Simulation summary

Q: What does r2SCAN give for an In atom (with a share of the trapped electrons; neighbours O at 2.11, 2.17, 2.20 and 2.31 Å; nearest metal Ga at 2.64 Å; 1.86 Å from the defect) at an O vacancy with one H 2.9 Å away (charge -1; as H on metal; the missing O was bonded to 1 In, 1 Ga and 2 Zn; the metals nearest to the vacant site are Ga at 1.7 Å, In at 1.9 Å, Zn at 2.2 Å, Zn at 2.3 Å and In at 3.6 Å) in a-In–Ga–Zn–O with cation ratio In:Ga:Zn = 3:2:1 (remark: a learned potential made the glass; it may ionize in a larger cell; metals trap two of the electrons, and in HSE06 such forms are almost never as stable as charge +1)?
A: The excess s-electron population in the atomic sphere over that of the same atom in the absence of the defect is 0.10.

Q: What does BEEF-vdW on rev-vdW-DF2 geometries give for an ordered monolayer of the carboxylic acid C7H5F9O2 (R-COOH → RCOO* + H*, R = 1H,1H,2H,2H-perfluorohexyl, H* on a surface anion) on bare α-Al2O3(0001) (remark: not checked against measurements; a small difference, which magnifies errors; at one density or more, includes a rearrangement of the surface; at one density or more, a surface atom has sunk, which raises the work function, and another form may be as low)?
A: The reaction energy per additional molecule as coverage goes from 2.04 to 2.56 nm⁻² (negative if favourable) is -2.3 eV.

Task: estimate the HSE06 result for a sulfur–germanium defect pair (S(O)–Ge(Si)) in α-quartz silica (space group No. 154) (lowest formation energy configuration for each q) (remark: the supercell may bias an open shell's anisotropy; not checked against measurements).
Answer: sensitivity of the defect formation energy to biaxial tensile strain in the (001) plane, charge state +1, electron chemical potential at the VBM -46 meV/%, dE_f/dε for uniaxial stress ∥ [100] (ε > 0 in tension, q = +1, EF = E_VBM, min. over orientations) -52 meV/% and upper limit over orientations of the formation energy vs. tensile strain slope, uniaxial stress along [100], charge +1, Fermi energy at the valence band edge -7 meV/%

Task: estimate the rev-vdW-DF2 result for atomic F on the FM Co(0001) surface (weakest-bound F at 10.5 atoms/nm² (5/cell), most stable site, others still adsorbed) (remark: metastable, as a structure with another adatom moved lies lower).
Answer: lowest of the three F normal-mode frequencies in a rigid host 210 1/cm, wavenumber ν̃ of the second highest of three localised fluorine vibrations in a static lattice 270 1/cm and highest of three vibrational eigenfrequencies with only the F atom free to move 367 1/cm

Task: estimate the HISS result for V_In near the Al2O3/In-terminated InP(001) interface (0.2 Å into the InP from interface 1, the upper cation-terminated (001) face of InP against Al2O3, at a site bonded to 3 O + 2 P, Fermi level at the VBM of InP, against tetragonal In) (remark: one site in one model; includes a wider rearrangement of the stack; not converged with the cell's size; a hybrid's energy for a metal is a doubtful reference; not checked against measurements).
Answer: defect formation energy in charge state -1 6.45 eV

Task: estimate the HSE06 result for a vacancy–nitrogen defect pair (V(O)–N(O)) in sinoite (disilicon dinitride oxide) (lowest formation energy configuration for each q) (remark: the supercell may bias an open shell's anisotropy; a charge isn't stable at this strain; not checked against measurements).
Answer: CTL (0/-1) referenced to the valence band edge, cell volume changed hydrostatically by +1.5% 2.070 eV, (0/-1) charge transition level above the VBM at +2% biaxial strain in the (001) plane 2.036 eV and (0/-1) charge transition level above the VBM at +1% strain under uniaxial stress along [100] 2.018 eV

Task: estimate the PBEsol on r²SCAN+rVV10 geometries result for an orthorhombic (Pca2_1) ZrO2(111) ferroelectric capacitor with Ru(0001) electrodes at zero bias (6 cation planes thick, hcp Ru strained to fit the film, abrupt single-domain model, polarization counted from cubic fluorite, with 1/2 O removed and 1/2 F added for each outermost cation at its top interface, polarized toward the top interface) (remark: not checked against measurements).
Answer: electric field in the film perpendicular to the interfaces (positive in the polarisation direction) 0.8 MV/cm

Q: What does r2SCAN give for interstitial H near SiO2-covered polar faces of Al0.25Ga0.75N (3.4 Å into the Al0.25Ga0.75N from interface 1, the metal face, (0001), of Al0.25Ga0.75N against SiO2, bonded to 1 N at charge +1, bonded to 2 Al + 1 Ga at charge -1) (remark: one site in one model; the H stays a proton, with its electrons on the stack's own atoms; its depth differs with its charge; the same calculation in HSE06 missed its lab check)?
A: The effective Hubbard correlation energy U of the defect at charge 0 is -1.25 eV.

Q: What does r²SCAN on r²SCAN+rVV10 geometries give for one H2O molecule in a-ZrSiO4 (at one cell's bottleneck, in a ring of 4 Zr, 3 Si and 7 O atoms, centred 2.29 Å from the nearest atom of the undisturbed glass, closest contact H to O 1.90 Å) (remark: not checked against measurements; a learned potential made the glass; for the intact gas, which may also react with the glass)?
A: The activation energy of permeability (peak of the lowest-barrier path across the glass, gas-phase reference) is 0.00 eV and the migration barrier from the lowest-energy site to the highest saddle point on the most favorable path through the glass is 1.07 eV.

Q: What does PBEsol ΔSCF on r²SCAN+rVV10 geometries give for a C atom (in C6H18HfN3; bonded to 3 H and N; one of 6 alike) of the adsorbed product of the step O-H* + Hf(NMe2)4 → O-Hf(NMe2)3* + HNMe2 on hydroxylated monoclinic HfO2(001), with 7.6 bridging OH per nm² (coverage 0.95 per nm²) (remark: not checked against measurements; the product may have lower forms)?
A: The core-level C 1s binding-energy shift relative to C bonded to 3 H and N in gaseous Hf(NMe2)4, a mean over 8 such atoms is -0.47 eV.

Q: What does r²SCAN+rVV10 give for the band of the bend of NH bonded to Hf and Si (mixed with the N-C stretch of CH3 bonded to N; 2 modes per cell) at the reacting site after the step N-H* + Hf(NEtMe)4 → N-Hf(NEtMe)3* + HNEtMe on 2×1-reconstructed (100) face of silicon with each row consisting of identically oriented NH2–Si–Si–H dimers (in-plane cell area of 1.2 nm²) (remark: the product may have lower forms)?
A: The relative weight of the specified vibration in the band is 36 %.

Task: estimate the HSE06 result for an oxygen–tin defect pair (O(i)–Sn(Ga)) in beta-gallium oxide (charge 0, spin 1/2, on the Ga site with 6 O at a mean 2.00 Å, about C1 symmetry, nucleus: Ga with 6 O at 1.93 to 2.10 Å, 2.77 Å from the atom with the most spin) (remark: this charge is never the stable one).
Answer: CQ(⁶⁹Ga) 15.5 MHz, EFG asymmetry (Vxx − Vyy)/Vzz 0.55, integrated spin magnetization in the atom's Voronoi volume -0.003 electrons, spin-up minus spin-down s occupation in the atom's PAW sphere -0.001 electrons and p-orbital spin population in the atom's PAW sphere -0.002 electrons

Task: estimate the r²SCAN+rVV10 result for the etch step CH3F(g) → CH3 (on 2 Ni) + F (on 2 Ni) (CH3F breaking its C-F bond) on bare Ni(100) (0.96 nm² cell) (remark: not checked against measurements; a lower path may exist).
Answer: activation energy from the adsorbed state 0.88 eV, apparent activation barrier relative to the separated reactants 0.47 eV, activation energy of the reverse reaction 2.37 eV and effective barrier, defined as the largest rise from any state to a later state 0.88 eV

Task: estimate the r²SCAN ΔSCF result for an In atom (with a share of the trapped electrons; neighbours O at 2.06, 2.24, 2.24 and 2.38 Å; nearest metal In at 3.19 Å; 3.72 Å from the defect) at interstitial H (charge -1; as a hydroxyl; nearest metals In at 2.6 Å, In at 2.7 Å, In at 2.7 Å, In at 2.8 Å and In at 2.9 Å) in amorphous In2O3 (remark: not checked against measurements; a learned potential made the glass; it may ionize in a larger cell; metals trap two of the electrons, and in HSE06 such forms are almost never as stable as charge +1; includes a lasting rearrangement of the glass; without the cell's charged background, about 0.2 eV higher per unit of positive charge).
Answer: indium 3d core-level binding energy minus its mean value in the film without defects -0.46 eV

Q: What does harmonic transition-state theory on optB88-vdW//rev-vdW-DF2 give for the reaction HCOOH* + Cl* → HCOO* + HCl* on Ru(0001) precovered with 5.9 Cl per nm² (in-plane cell area 1.02 nm²) (remark: the same calculation in rev-vdW-DF2 missed its lab check on clean surfaces' barriers; the saddle is mainly another motion than the bond's breaking)?
A: The lg(kf/s⁻¹) at 200 °C, site-normalised, unit coverages is 3.5, the lg(kf/s⁻¹) at 300 °C, site-normalised, unit coverages is 5.0, the lg(kf/s⁻¹) at 400 °C, site-normalised, unit coverages is 6.0 and the log10 of the reverse rate constant in s⁻¹ at 300 °C, per site at unit coverages is 7.1.

Task: estimate the harmonic transition-state theory on RPBE//rev-vdW-DF2 result for the surface reaction SiH2I2* → SiHI2* + H* on silicon-terminated tetragonal MoSi2(112) precovered with 4.0 N(CH3)2/nm² (in-plane cell area 1.24 nm²) (remark: the surface itself rearranges).
Answer: log10 of the reverse rate constant in s⁻¹ at 300 °C, per site at unit coverages 5.4

Q: What does LAK on r²SCAN geometries give for an O atom (bonded to 1 Ga and 2 Zn; to 2 Ga and 1 Zn without the defect; 3.69 Å from the defect) at interstitial H (charge -1; as a hydroxyl; nearest metals Ga at 2.4 Å, Zn at 2.5 Å, Zn at 2.5 Å, Ga at 2.8 Å and Ga at 3.0 Å) in amorphous oxide of Ga and Zn in the atomic ratio 1:1 (remark: such values missed their lab check; a learned potential made the glass; metals trap two of the electrons)?
A: The C_Q(¹⁷O) is -3.19 MHz.

Task: estimate the r²SCAN+rVV10 result for an I atom (bonded to H, and to Ti of the surface) of intact adsorbed HI on bare TiN(100) (coverage 0.86 per nm²) (remark: at best metastable, as a reacted form is lower).
Answer: d(I–H) 1.64 Å, interatomic distance of the I-Ti bond (adsorbate to substrate) 3.25 Å and vertical distance above the highest heavy atom of the adsorbate-free surface 2.9 Å

Task: estimate the ωB97M-V//ωB97X-D3(BJ) result for the reactant complex of the gas-phase protolysis Pt(CH3)2(cod) + CH3CH2OH → Pt(CH3CH2O)(CH3)(cod) + CH4 (singlet; cod: 1,5-cyclooctadiene) (remark: not checked against measurements).
Answer: enthalpy at 298 K with respect to the infinitely separated reactants -28.6 kJ/mol

Task: estimate the DD-r²SCAN result for a carbon–arsenic defect pair (C(Ge)–As(Ge)) in α-germanium (total magnetic moment 1 μB for q = 0 and 0 μB for q = -1) (remark: the pair isn't bound at some charges).
Answer: offset ΔQ of the potential energy curve minima for charge states 0 and -1 1.42 amu^½ Å and maximum atomic displacement between charge states 0 and -1 0.18 Å

Q: What does rev-vdW-DF2 give for the reaction Hf(CpH)* → Hf* + CpH* on Hf/N-terminated HfN(100) (remark: this method puts whole depositions too far uphill)?
A: The surface reaction energy ΔE, each adsorbate in its own cell is 1.07 eV.

Q: What does r2SCAN give for an O atom (neighbours Ga at 1.86 Å (which has 5 O), Ga at 1.87 Å (4 O), Ga at 1.88 Å (3 O); 2.85 Å from the defect) at an O vacancy (charge +1; the missing O was bonded to 3 Ga; nearest metals Ga at 1.6 Å, Ga at 2.1 Å, Ga at 2.2 Å, Ga at 3.1 Å and Zn at 3.3 Å) in amorphous oxide of Ga and Zn in the atomic ratio 2:1 (remark: a learned potential made the glass; this form is never the stable one in HSE06)?
A: The s-like net spin within the atom's PAW radius is 0.006 electrons and the p-orbital spin population in the atom's PAW sphere is 0.053 electrons.

Task: estimate the r2SCAN result for migration of the magnesium interstitial in TiSi2 (titanium disilicide) (space group No. 63) (axes a < c < b).
Answer: Mg magnetic moment at the saddle point 0 μ_B, defect relaxation volume in the saddle-point configuration 29.0 Å³, d_min(Mg-Si) at the TS 2.32 Å and d_min(Mg-Ti) at the TS 2.56 Å

Task: estimate the r²SCAN+rVV10 result for CO2 on the bare (0001) facet of hexagonal La2O3 (coverage 0.83 × 10¹⁴ cm⁻², molecular state) (remark: a bond of the surface opens).
Answer: Q_Bader(adsorbate), net -0.30 e and ΔE_vac on adsorption 0.45 eV